Q: What does HSE06 on r²SCAN geometries give for an In atom (neighbours O at 2.05, 2.08, 2.16, 2.17 and 2.28 Å; nearest metal Zn at 3.07 Å; 2.37 Å from the defect) at interstitial H (charge +1; as a hydroxyl; nearest metals In at 2.4 Å, In at 2.7 Å, In at 2.8 Å, In at 2.9 Å and In at 3.3 Å) in amorphous InZnO_x (In/Zn = 2/1) (remark: such values missed their lab check, which had only other elements; a learned potential made the glass)?
A: The ¹¹⁵In C_Q is -354 MHz and the ηQ is 0.36.

Task: estimate the r2SCAN result for an In atom (bonded to 6 O; 3.75 Å from the defect) at interstitial H (charge +1; as a hydroxyl; nearest metals In at 2.3 Å, Zn at 2.5 Å, In at 2.6 Å, In at 2.6 Å and In at 2.9 Å) in amorphous InZnO_x (In/Zn = 1/1) (remark: such values missed their lab check, which had only other elements; a learned potential made the glass).
Answer: ¹¹⁵In C_Q 127 MHz and ηQ 0.46

Task: estimate the LAK on r²SCAN geometries result for an In atom (bonded to 5 O and 1 H; to 6 O without the defect; 2.26 Å from the defect) at an O vacancy holding one H (charge +1; as H on metal; the missing O was bonded to 3 In and 1 Zn; nearest metals In at 2.1 Å, In at 2.3 Å, Zn at 2.3 Å, In at 2.4 Å and Zn at 3.2 Å) in amorphous 4:2:3 indium-gallium-zinc oxide (remark: such values missed their lab check, which had only other elements; a learned potential made the glass).
Answer: ¹¹⁵In C_Q 289 MHz

Q: What does HSE06 on r²SCAN geometries give for an In atom (bonded to 5 O; to 6 O without the defect; 2.56 Å from the defect) at an O vacancy (charge 0; the missing O was bonded to 2 In, 1 Ga and 1 Zn; nearest metals Zn at 1.5 Å, In at 1.9 Å, Ga at 2.5 Å, In at 2.6 Å and Zn at 3.1 Å) in amorphous In-Ga-Zn oxide (In:Ga:Zn = 2:1:2) (remark: such values missed their lab check, which had only other elements; a learned potential made the glass)?
A: The ¹¹⁵In C_Q is 174 MHz.